Computed values

formula, symmetry, system, functional, remark, result
MgZn7Se8, F-43m, "As on Mg's site, an ordered alloy", G0W0@r²SCAN + r²SCAN relaxation energies, the host's gap may be too narrow; not converged with the cell's size; not checked against measurements, (+/0) thermodynamic transition level above the valence band edge 2.18 eV; (0/-) thermodynamic transition level above the valence band edge 2.48 eV
amorphous 5:1:6 indium-gallium-zinc oxide, -, "O atom (neighbours Zn at 1.90 Å (which has 3 O), Zn at 1.91 Å (3 O), Zn at 1.98 Å (5 O), In at 2.23 Å (5 O); 3.08 Å from the defect) at an O vacancy (charge +2; the missing O was bonded to 4 Zn; nearest metals Zn at 2.5 Å, Zn at 2.6 Å, Zn at 2.6 Å, Zn at 2.9 Å and Zn at 3.0 Å)", r²SCAN ΔSCF, "not checked against measurements; a learned potential made the glass; without the cell's charged background, about 0.2 eV higher per unit of positive charge", "O 1s chemical shift in binding energy, referenced to the average of all O sites in the defect-free film 0.61 eV"
near-interface La_Si in an a-La₂O₃/a-SiO₂ stack, -, "4-coordinated site (all O) in amorphous SiO₂, 2.7 Å away from interface 1", r2SCAN, one site in one model; shallow levels aren't counted; includes a wider rearrangement of the stack, charge state stable throughout the band gap of amorphous La₂O₃ -1 e
monoclinic HfO₂, -, "(Ca_Hf + N_O) complex, lowest-energy configuration for each charge state", HSE06, the supercell may bias an open shell's anisotropy; not checked against measurements, "biaxial strain coefficient of the formation energy ((001) plane, tensile strain positive) in charge state +2, Fermi energy at the valence-band maximum -201 meV/%; slope of defect formation energy vs. tensile strain, uniaxial stress along [100], charge +2, Fermi level at the valence band edge -43 meV/%"
isolated B adatom on W(211), -, -, PBEsol, the same calculation in r2SCAN+rVV10 missed its lab check on barriers, activation energy for adatom hopping along the easiest direction 0.983 eV
Si-I, -, "(Pt_Si + S_Si) complex, total spin moment of 0 μB in the +2 charge state and 1 μB in the +1 charge state", r2SCAN, such energies were too low in their lab check, "vertical emission energy for radiative electron capture at charge state +2 0.58 eV; vertical electron photoionization energy of the defect in charge state +1 0.75 eV; vertical optical ionization energy, hole to the valence band, initial charge state +2 0.19 eV"
amorphous In-Ga mixed oxide with a molar In-to-Ga ratio of 2:1, -, "13 O atoms (those within 4 Å of the defect) at an O vacancy holding one H (charge -1; as H on metal; the missing O was bonded to 2 In and 1 Ga; nearest metals In at 1.6 Å, Ga at 1.8 Å, In at 2.2 Å, In at 3.5 Å and In at 3.5 Å)", r2SCAN, "not checked against measurements; a learned potential made the glass; it may ionize in a larger cell; metals trap two of the electrons, and in HSE06 such forms are almost never as stable as charge +1; without the cell's charged background, about 0.2 eV higher per unit of positive charge", initial-state ⟨EB(defect) − EB(no defect)⟩ for the O 1s level of the same atoms 0.01 eV
alpha-Al2O3, R-3c, "Re on Al's site, charge -1, spin 1/2, about C1 symmetry, nucleus: O with 3 Al at 1.81 to 2.01 Å and 1 Re at 2.08 Å, 2.08 Å from the atom with the most spin", HSE06, -, ¹⁷O A-tensor eigenvalue of smallest magnitude 0.45 MHz; principal component of A(¹⁷O) with the second-largest magnitude -1.12 MHz; principal component of A(¹⁷O) with the largest absolute value -19.3 MHz; core-polarization contribution to the ¹⁷O isotropic hyperfine coupling constant 3.45 MHz
amorphous 1:1:2 indium-gallium-zinc oxide, -, "O atom (neighbours Ga at 1.86 Å (which has 4 O), Zn at 1.92 Å (4 O), In at 2.16 Å (6 O); 2.36 Å from the defect) at interstitial H (charge -1; as H on metal; nearest metals Zn at 1.6 Å, Ga at 1.8 Å, Zn at 2.9 Å, Ga at 3.0 Å and Ga at 3.3 Å)", HSE06 on r²SCAN geometries, such values missed their lab check; a learned potential made the glass; usually not the lowest form at this charge; includes a lasting rearrangement of the glass, ¹⁷O quadrupolar coupling constant C_Q 5.32 MHz; asymmetry parameter of the nuclear quadrupole interaction 0.54
Al, No. 225, "Sn randomly substituted for Al, N_defects/N_sites = 12.0/100, static ions, directional average", PBEsol + Kubo-Greenwood, -, ρ0 3.5 μΩ·cm; residual electrical resistivity normalized by defect concentration 0.29 μΩ cm per % of sites
rhombohedral LaAlO₃, No. 167, "Ni_Al, lowest-energy configuration for each charge state", DD-r²SCAN, "rough, as the host's stress is far from linear; not checked against measurements", "trace of the relaxation volume tensor for q = -1, EF at the VBM 7.4 Å^3; V_rel (q = -1, EF = CBM) 8.7 Å^3"
reaction SiH₃CH₃* → CH₃* + SiH₃* on Si-terminated C54-TiSi₂(111) precovered with 1.7 C₆H₆ per nm², -, periodic surface cell of 1.82 square nanometres, harmonic transition-state theory on r²SCAN+rVV10//rev-vdW-DF2, the same calculation in rev-vdW-DF2 missed its lab check on clean surfaces' barriers; an adsorbed state may be short-lived, log10 of the forward rate constant in s⁻¹ at 200 °C 3.1; log10 of the forward rate constant in s⁻¹ at 300 °C 4.7; log10 of the forward rate constant in s⁻¹ at 400 °C 5.8
W on the Co sublattice at the coincidence-matched interface of Si-terminated CoSi₂(111) and bilayer graphene, -, "lowest-energy site, 1 solute per 1.10 nm² of interface area, 3:7 surface unit-cell matching, 10.9° relative rotation, graphene strains 0.1% and 0.1%", r²SCAN+rVV10, "an idealized interface, with no sites tried inside the graphene", d_min(W-Si) at the W solute 2.37 Å; d_min(W-Co) at the W solute 3.20 Å; net atomic charge of the W solute (Bader) -0.03 e; Voronoi atomic volume of segregated W 16.7 Å^3
surface step RuCl₂(CO)₃* + B* → RuCl(CO)₃* + BCl* on an Ru(0001) slab carrying 23.9 preadsorbed B atoms per nm², -, periodic surface cell of 1.59 square nanometres, rev-vdW-DF2, "the barrier may be too high, as the path starts above the reactants' lowest state; the surface itself rearranges; the layer rearranges into a higher form than its reference, and a lower one may exist; the search may have missed a lower arrangement of the layer", "Ru-Cl bond length in the transition state (breaking bond) 2.69 Å; length of the forming Cl-B bond in the transition state 2.41 Å; imaginary frequency of the transition state (magnitude, rigid slab) 146 cm^-1; q_Bader(ads) at the TS -0.35 e; zero-point energy correction to the forward activation energy -0.03 eV"
YAG (Y₃Al₅O₁₂), -, "Cr_Al, substitutional 16a site bonded to 6 O, mean bond length at the site 1.92 Å, chemical-potential limit that minimises the formation energy, μ_Cr − μ_Cr(elemental) = 0 eV, μ_Al − μ_Al(elemental) = -2.17 eV", r²SCAN with HSE06 band edges, not checked against measurements, formation energy at the VBM for charge state +2 -2.93 eV; formation energy at the VBM for charge state +1 -2.02 eV; formation energy at the VBM for charge state 0 0.03 eV; formation energy at the VBM for charge state -1 6.12 eV; defect formation energy at mid-gap 0.03 eV
aniline adsorbed on α-cristobalite SiO2(101) with 4.9 OCH3 per nm², -, "molecular adsorbate, areal density 0.61 nm⁻²", r²SCAN+rVV10, "at best metastable, as a reacted form is lower in r2SCAN+rVV10", Bader net charge on the adsorbed molecule or its fragments 0.00 e; adsorbate-induced shift of the vacuum level 0.48 eV
"Ge(111), with one H on each top Ge atom", -, "etch step (*Ge)Si(OH)3 + H2O(g) → *GeH + Si(OH)4(g) (H2O breaking the last Si-Ge back bond), 1.25 nm² cell", HSE06-D3(BJ)//r²SCAN+rVV10, "its k-points omit Γ, so the gap may be too wide", "lowest unoccupied eigenvalue of the reacted slab, referenced to the vacuum level, with no gas-phase products present -3.06 eV"
amorphous In-Zn mixed oxide with a molar In-to-Zn ratio of 1:1, -, "O atom (bonded to 2 In and 2 Zn; to 4 Zn without the defect; 1.55 Å from the defect) at an O vacancy with one H 4.2 Å away (charge +1; as H on metal; the missing O was bonded to 3 In and 1 Zn; the metals nearest to the vacant site are In at 2.0 Å, In at 2.3 Å, In at 2.5 Å, Zn at 2.6 Å and Zn at 2.6 Å)", r2SCAN, such values missed their lab check; a learned potential made the glass, ¹⁷O quadrupolar coupling constant C_Q -1.91 MHz; asymmetry parameter of the nuclear quadrupole interaction 0.34
amorphous In-Ga oxide (In:Ga = 1:2), -, "O atom (neighbours Ga at 1.88 Å (which has 5 O), In at 2.11 Å (6 O), In at 2.14 Å (6 O), In at 2.43 Å (6 O)), defect-free, quenched sample 4, 1 eV broadening, energy scale calibrated to ZnO's measured peak", r²SCAN with half a core hole, not checked against measurements; a learned potential made the glass, "O K-edge XANES peak height (absolute cross section, peak 1 of 4) 1.12 Mb; O K-edge XAS peak cross-section (peak 2 of 4) 1.06 Mb; maximum cross-section of the 3rd of 4 peaks in the O K-edge absorption spectrum 0.86 Mb; O K-edge XAS intensity at the top of peak 4 of 4 (as a cross section) 0.60 Mb"
gaseous GaMe(nBu), -, name: butyl(methyl)gallium, G0W0@ωB97X-D3(BJ)//ωB97X-D3(BJ), not checked against measurements, "EB of occupied level 1 (numbered from the HOMO, degenerate levels grouped) 6.8 eV; EB of occupied level 2 (numbered from the HOMO, degenerate levels grouped) 9.1 eV; EB of occupied level 3 (numbered from the HOMO, degenerate levels grouped) 9.6 eV; EB of occupied level 4 (numbered from the HOMO, degenerate levels grouped) 11.9 eV; EB of occupied level 5 (numbered from the HOMO, degenerate levels grouped) 12.2 eV; EB of occupied level 6 (numbered from the HOMO, degenerate levels grouped) 12.9 eV"
amorphous 2:1:2 indium-gallium-zinc oxide, -, "In atom (bonded to 6 O at 2.07 to 2.45 Å), sample 7, generated by quenching, no defect introduced", r2SCAN, "such values missed their lab check, which had only other elements; a learned potential made the glass", ¹¹⁵In quadrupolar coupling constant C_Q -333 MHz; asymmetry parameter of the nuclear quadrupole interaction 0.36
near-interface Si dangling bond with three O neighbours in SiO₂/Si(001) (model 3), -, "3.6 Å into the amorphous SiO2 from interface 2, total charge 0, reaction: Si• + H2O → Si-OH + H", LC-ωPBE, one path at one site in one model; the bonds that change differ from those named; the products have a lower arrangement; not checked against measurements, "back-reaction barrier, Eb,rev 1.10 eV"
slab of Pca2_1 Hf₀.₅Zr₀.₅O₂(111) in contact on both sides with the (111) surface of short-circuited platinum electrodes, -, "6 cation planes thick, ordered alloy, fcc Pt strained to fit the film, abrupt single-domain model, polarization counted from cubic fluorite, with 1/2 O added and 1/2 H added for each outermost cation at its top interface, polarized away from the top interface", LDA on r²SCAN+rVV10 geometries, not checked against measurements; an electrode reconstructed, normal component of the electric field within the film (negative if directed against the polarisation) -3.4 MV/cm
2H-AlN, -, "(Ti_Al + Zn_Al) complex, charge -1, spin 1/2, about Cs symmetry, nucleus: Zn with 4 N at 2.00 to 2.05 Å, part of the defect, 2.95 Å from the atom with the most spin", r²SCAN on HSE06 geometries, the isotropic part lacks core polarization, a_iso(⁶⁷Zn) -0.53 MHz; b(⁶⁷Zn) (hyperfine convention A∥ = a + 2b) -0.36 MHz